Simulation summary

At the r²SCAN level, a Ga atom (bonded to 4 O; 3.69 Å from the defect) at an O vacancy holding two H (charge 0; as two H on metals; the missing O was bonded to 2 Ga and 1 Zn; nearest metals Ga at 1.7 Å, Ga at 1.9 Å, Zn at 2.0 Å, Zn at 3.0 Å and Ga at 3.1 Å) in amorphous oxide of Ga and Zn in the atomic ratio 2:1 (remark: such values missed their lab check; a learned potential made the glass) shows a ⁷¹Ga QCC (C_Q) of -23.6 MHz and an electric field gradient asymmetry parameter of 0.13. According to r²SCAN, a Ga atom (bonded to 4 O; 3.61 Å from the defect) at interstitial H (charge +1; as a hydroxyl; nearest metals Ga at 2.4 Å, Zn at 2.6 Å, Ga at 2.6 Å, Zn at 3.1 Å and Ga at 3.1 Å) in amorphous oxide of Ga and Zn in the atomic ratio 5:1 (remark: such values missed their lab check; a learned potential made the glass; includes a lasting rearrangement of the glass) has a ⁷¹Ga QCC (C_Q) of 12.9 MHz and an electric field gradient asymmetry parameter of 0.16.